Computed values

supported Mn_3 cluster on a single layer of WS2, minimum-energy configuration found, non-reacted with the surface; rev-vdW-DF2 (remark: the same calculation in r2SCAN+rVV10 missed its lab check; rests on an intact structure that is metastable against reacting with the surface; its magnetic state differs between methods); single-atom removal energy, referenced to an isolated adatom on the surface: 1.95 eV
gaseous RuCp(CO)2, name: dicarbonyl(cyclopentadienyl)ruthenium; ωB97M-V//ωB97X-D3(BJ); energy of the optimised cation relative to the vertically ionised molecule: -0.42 eV; anion relaxation energy (E_relaxed − E_neutral geometry): -0.41 eV
glassy InGaZnO4, In atom (bonded to 6 O at 2.09 to 2.60 Å), defect-free, melt-quenched sample 2; HSE06 on r2SCAN geometries (remark: such values missed their lab check, which had only other elements; a learned potential made the glass); ¹¹⁵In quadrupole coupling C_Q (eQV_zz/h): 133 MHz
monoclinic HfO2 (P21/c), S on O's site next to interstitial O, charge -2, on the O site with 3 Hf at 2.04 to 2.14 Å; r²SCAN; net atomic charge from Bader analysis for one O atom 2.8 Å from the center of the defect: -1.28 e; net atomic charge from Bader analysis for one O atom 3.1 Å from the center of the defect: -1.29 e; net atomic charge from Bader analysis for one O atom 3.2 Å from the center of the defect: -1.27 e; net atomic charge from Bader analysis for one Hf atom 3.3 Å from the center of the defect: 2.64 e; net atomic charge from Bader analysis for one O atom 3.3 Å from the center of the defect: -1.35 e; average net Bader charge of 2 oxygen atoms at a distance of 3.4 Å from the defect centre: -1.31 e
methyl-terminated amorphous SiO2 with residual OH (2.8 Si-CH3 and 1.4 OH per nm²), a model of SiOCH, diethyl disulfide adsorbed, cell footprint 1.45 nm²; ωB97M-V//r2SCAN+rVV10 (remark: not checked against measurements; one patch of a glass that a learned potential made; the slab may have a lower form); adsorption energy of the intact molecule, negative when bound: -0.80 eV
loss of one H atom from adsorbed CH3CHCH to the Ni/Si-terminated NiSi(111) surface, leaving CH3CCH* and H*; optB88-vdW//rev-vdW-DF2 (remark: the same calculation in rev-vdW-DF2 missed its lab check); E_TS − E_IS, with the adsorbed reactant as initial state: 1.38 eV
bond scission in MoN(CO)3* to give MoN(CO)2* and CO* on a β-Mo2N(001) slab terminated by Mo and N atoms; harmonic transition-state theory on rev-vdW-DF2 (remark: this method missed its lab check on barriers; no saddle, and the path may rise further); decadic logarithm of the forward rate coefficient in s⁻¹ at 200 °C: 8.6; decadic logarithm of the forward rate coefficient in s⁻¹ at 300 °C: 9.3; decadic logarithm of the forward rate coefficient in s⁻¹ at 400 °C: 9.8; log₁₀(k_−1/s⁻¹), reverse step, per site with θ = 1 for each reacting adsorbate, T = 300 °C: 6.1
tetragonal P42/nmc ZrO2 with Ti substituting 6.25% of the cations, polar-phase (111) in-plane lattice, ε_∥ = -3%, this phase in its lowest-energy epitaxial orientation, single quasirandom Zr30Ti2O64 supercell; r²SCAN (remark: not checked against measurements; the tetragonal cell is distorted, and is tetragonal only on average); ε_∞ (mean): 4.98
the gas-phase dissociative ionization e⁻ + VMe4 → VMe3⁺ (rearranged) + CH3 + 2 e⁻; r2SCAN-D4//ωB97X-D3(BJ) (remark: not checked against measurements); E_th (thermochemical, 0 K): 9.07 eV
gas-phase reaction WO2HCl → WO2 + HCl; ωB97M(2)//PBE0-D3(BJ) (remark: not checked against measurements); reaction enthalpy change, ΔH_rxn (298 K): 372.3 kJ mol⁻¹
bare Cu(111), bis(ethylcyclopentadienyl)ruthenium adsorbed on a full inhibitor layer of CF3COOH (bound by CF3COOH → C2O2F3* + ½ H2; 6.1 per nm²), 1.48 nm² cell; transition-state theory on rev-vdW-DF2//r2SCAN+rVV10 (remark: not checked against measurements; the adsorbed precursor is ionized, so this holds only at about one per cell; with estimated vibrations); Arrhenius parameter E_a of molecular desorption at 250 °C: 0.76 eV; log10 of the rate constant for non-dissociative desorption in s⁻¹ at 150 °C: 9.2; log10 of the rate constant for non-dissociative desorption in s⁻¹ at 250 °C: 10.9; log10 of the rate constant for non-dissociative desorption in s⁻¹ at 350 °C: 12.1
ZrHfO4 (Cmmm, orthorhombic), substitutional H impurity at the O site, 4g site, 1 × Hf + 2 × Zr at avg. 2.10 Å; DD-RSH-CAM (remark: the carriers may be the host's own; a further charge may be stable; this method missed its lab check); most positive stable charge: 1 e; lowest charge state that is stable: 0.00 e
gaseous SiHF2I, name: difluoroiodosilane; PBE0-D3(BJ)//ωB97X-D3(BJ); ionisation energy (vertical): 10.39 eV; IE_ad: 9.99 eV
amorphous oxide of In and Zn in the atomic ratio 1:3, O atom (bonded to 2 In and 2 Zn; 2.80 Å from the defect) at an O vacancy holding one H (charge -1; as H on metal; the missing O was bonded to 1 In and 3 Zn; nearest metals Zn at 1.5 Å, Zn at 2.0 Å, Zn at 2.1 Å, In at 2.1 Å and In at 3.5 Å); r²SCAN (remark: not checked against measurements; a learned potential made the glass; it may ionize in a larger cell; metals trap two of the electrons, and in HSE06 such forms are almost never as stable as charge +1; without the cell's charged background, about 0.2 eV higher per unit of positive charge; with the core hole its sign may differ); O 1s binding energy shift in the initial-state approximation, relative to the O mean in the pristine film: -0.37 eV; O 1s binding energy shift in the initial-state approximation, relative to the same atom without the defect: 0.24 eV
pristine TiN(100), C atom (in CO; bonded to O, and to Ti of the surface) of the adsorbed product of the step Ru(dmbd)(CO)3 → Ru(dmbd)(CO)2* + CO* (dmbd = 2,3-dimethylbutadiene), surface coverage 0.86 nm⁻²; r2SCAN ΔSCF on r2SCAN+rVV10 geometries (remark: not checked against measurements; the product may have lower forms); C 1s core-level shift (work function of the adsorbate-free surface added) with respect to C bound to O and Ru in gaseous Ru(dmbd)(CO)3: -4.45 eV; initial-state part of the C 1s shift (relative to C bonded to O and Ru in gaseous Ru(dmbd)(CO)3, after adding the adsorbate-free surface's work function): -0.98 eV; final-state (screening) part of the C 1s shift (relative to C bonded to O and Ru in gaseous Ru(dmbd)(CO)3, after adding the adsorbate-free surface's work function): -3.47 eV
Al2O3 (amorphous) on (11-20) ZnO, O atom (bonded to 2 Al at 1.71 to 1.77 Å with an angle of 135°; 3.0 Å into the amorphous Al2O3 from the interface) in a stack; PBEsol ΔSCF on HSE06 geometries (remark: atoms' shifts narrowly missed their lab check; one small model of the interface; includes this model's interface dipole); O 1s core-electron binding energy shift (ΔCEBE), with the ZnO interior average set to zero: -0.83 eV; initial-state component of the oxygen 1s chemical shift from the mean peak position inside the ZnO: -1.83 eV; screening contribution to the O 1s binding energy shift relative to the average in the ZnO interior: 1.00 eV
β-Si3N4, complex of a N vacancy and a substitutional C impurity at the Si site, charge 0, spin 1/2, on the N site with 3 Si at a mean 1.73 Å, about Cs symmetry, nucleus: N with 1 C at 1.46 Å and 2 Si at 1.76 to 1.78 Å, 1.46 Å from the atom with the most spin, mean of 2 alike; r2SCAN on HSE06 geometries (remark: the sign means little, as η is near 1); ¹⁴N NQCC: -3.54 MHz
Ta (Im-3m), W migration by the vacancy mechanism, on Ta's site, paired with a vacancy of Ta; r²SCAN (remark: this method missed its lab check on differences between solutes); diffusion activation energy at the equilibrium vacancy concentration: 4.59 eV; activation energy for diffusion with a frozen-in vacancy concentration: 1.42 eV
gaseous AlClF2, 10 Pa in 100 Pa of N2; unimolecular rate theory on ωB97M-V//PBE0-D3(BJ) (remark: this method missed its lab check on main-group rates); common logarithm of the upper bound to the total one-step unimolecular thermal decomposition rate in s⁻¹ at 100 °C: -54.4; common logarithm of the upper bound to the total one-step unimolecular thermal decomposition rate in s⁻¹ at 200 °C: -40.2; common logarithm of the upper bound to the total one-step unimolecular thermal decomposition rate in s⁻¹ at 300 °C: -31.0; common logarithm of the upper bound to the total one-step unimolecular thermal decomposition rate in s⁻¹ at 400 °C: -24.6
antiparallel-stacked SnSe2 bilayer in the AbC AcB configuration, stacking order: bottom → top, anions: uppercase, doping: symmetric dual gate, carrier temperature: 300 K, geometry: fixed; r2SCAN+rVV10 (remark: not checked against measurements); share of the doped holes in layer 1 from the bottom at p_2D = 3×10¹³ cm⁻²: 0.53; share of the doped holes in layer 2 from the bottom at p_2D = 3×10¹³ cm⁻²: 0.47; share of the doped holes in layer 1 from the bottom at p_2D = 1×10¹³ cm⁻²: 0.55; share of the doped holes in layer 2 from the bottom at p_2D = 1×10¹³ cm⁻²: 0.45; share of the doped holes in layer 1 from the bottom at p_2D = 0.3×10¹³ cm⁻²: 0.58; share of the doped holes in layer 2 from the bottom at p_2D = 0.3×10¹³ cm⁻²: 0.42
GaN (P63mc, hexagonal), Mg substituting for Ga at an a-type threading edge dislocation (TED), Burgers vector 1/3⟨11-20⟩, line along [0001], glide plane (1-100), core structure: 5/7 ring, one defect per 10.4 Å of line; r²SCAN (remark: not checked against measurements); (0/-1) transition level above the bulk valence band maximum for the defect at the dislocation core: 1.29 eV; charge transition level ε(0/-1) in the bulk, relative to the VBM: 0.07 eV
a-In–Ga–Zn–O with cation ratio In:Ga:Zn = 1:1:2, In atom (bonded to 6 O; 3.15 Å from the defect) at an O vacancy holding one H (charge -1; as H on metal; the missing O was bonded to 1 In, 1 Ga and 2 Zn; nearest metals In at 1.7 Å, In at 2.1 Å, Zn at 2.2 Å, Ga at 2.7 Å and Zn at 3.2 Å); r²SCAN (remark: such values missed their lab check, which had only other elements; a learned potential made the glass; metals trap two of the electrons, and in HSE06 such forms are almost never as stable as charge +1; includes a lasting rearrangement of the glass); ¹¹⁵In quadrupole coupling C_Q (eQV_zz/h): -268 MHz; asymmetry η_Q of the quadrupole coupling tensor: 0.75
Ag on Pd's site beside a vacancy of Se in free-standing monolayer PdSe2 (pentagonal); rev-vdW-DF2; lowest-energy charge state for a mid-gap Fermi level: 0.00 e
clean Ru(0001), surface Ru atom (bonded to 9 Ru, and to Cl of the adsorbate; level with the adsorbate-free surface's top heavy atom; one of 8 alike) beside reacted MoOCl4 (split into ClMoO (on Ru) and 3 × Cl (on Ru)), surface coverage 0.99 nm⁻²; r2SCAN on r2SCAN+rVV10 geometries (remark: other products may be lower); ground-state q_Bader(Ru): 0.11 e; Bader charge of Ru with the core hole (hole charge included): -0.18 e; initial-state ΔBE(Ru 3d5/2) range across like atoms (max − min): 0.11 eV
O vacancy near the a-HfO2/monolayer-WSe2 interface, 2.0 Å into the amorphous HfO2 from interface 1, total charge 0, reaction: the O vacancy + H2 → 2 H on its cations; r2SCAN+rVV10 (remark: one path at one site in one model; the start was held apart, and is no minimum; the H2 is bound to the site; not checked against measurements); ΔE_rxn: -1.71 eV
Cl atom transfer from adsorbed SiCl3I to the Si-terminated C54-TiSi2(111) surface, leaving SiCl2I*; rev-vdW-DF2 (remark: not checked against measurements); surface reaction energy ΔE, each adsorbate in its own cell: -0.89 eV
the aqueous cleavage of the Hf-O bond of Hf(OH)3-OZr(OH)3 (a cluster model of doped or mixed HfO2) by HF, 3 further explicit waters, etchant at 1 mol/L, a path on which the metal first binds the new group; LC-ωPBE-D3(BJ)/SMD//B3LYP-D4 (remark: this method missed its lab check; the change with temperature is unreliable; the metal has fewer neighbors than in many solids, so may react far more easily than its film; the metal may hold too few waters; ωB97M-V's barriers on metals are below measured ones; forms with a further bridge, which can be much lower, were left out); log10 of the per-bond transition state theory rate in s⁻¹ at 80 °C in 1 M etchant: 1.6
wurtzite-type Al0.75Sc0.25N with indium substituted on 16.7% of the cation sites, zero stress, one Al28Sc12In8N48 special quasirandom structure (SQS), single-domain; GGA-PBEsol (remark: not checked against measurements); piezoelectric coefficient e33: 1.97 C/m2; piezoelectric coefficient e31: -0.68 C/m2; piezoelectric coefficient e15: -0.32 C/m2; piezoelectric stress constant e31,f of a clamped thin film: -1.71 C/m2
tetragonal (P42/nmc) Hf0.5Zr0.5O2:Er with Er at a cation-site fraction of 6.25% and compensating V_O at an O-site fraction of 1.56%, polar-phase (111) in-plane lattice, ε_∥ = +2%, this phase in its lowest-energy epitaxial orientation, single quasirandom Hf15Zr15Er2O63 supercell; HSE06 on r2SCAN+rVV10 geometries (remark: not checked against measurements; the tetragonal cell is distorted, and is tetragonal only on average; 4f levels left out); computed band-gap energy (counting any defect levels): 5.48 eV
a-In–Ga–Zn–O with cation ratio In:Ga:Zn = 5:1:3, In atom (bonded to 6 O; 2.74 Å from the defect) at interstitial H (charge -1; as a hydroxyl; nearest metals Zn at 2.3 Å, Zn at 2.6 Å, Zn at 2.6 Å, In at 2.7 Å and Ga at 3.0 Å); r²SCAN (remark: not checked against measurements; a learned potential made the glass; it may ionize in a larger cell; metals trap two of the electrons, and in HSE06 such forms are almost never as stable as charge +1; without the cell's charged background, about 0.2 eV higher per unit of positive charge; with the core hole its sign may differ); In 1s binding energy shift in the initial-state approximation, relative to the In mean in the pristine film: 0.13 eV; In 1s binding energy shift in the initial-state approximation, relative to the same atom without the defect: 0.03 eV
the gas-phase dissociative electron attachment e⁻ + CoFCl → CoF + Cl⁻; CCSD(T)//ωB97X-D3(BJ) (remark: not checked against measurements; a ground state's spin is unsure); E_th (thermochemical, 0 K): 0.92 eV
B19 CdAu, r2SCAN-optimized geometry with lattice parameters b < a < c; r2SCAN + SOC + Boltzmann transport with a constant mean free path (remark: the same calculation in r2SCAN missed its lab check; the mean Hall coefficient's sign depends on the scattering that is assumed); 295 K ordinary Hall coeff. (low field, B along a, − for electrons, + for holes): 0.553 ×10⁻¹⁰ m³/C; ordinary low-field Hall coefficient R_H for B ∥ b at 295 K (negative for electrons): -0.274 ×10⁻¹⁰ m³/C; ordinary Hall coefficient R_0 in the low-field limit (T = 295 K, H ∥ c, negative for electrons): 0.404 ×10⁻¹⁰ m³/C; ordinary Hall effect (OHE) coefficient averaged over orientations at 295 K (weak field, negative for electrons): 0.228 ×10⁻¹⁰ m³/C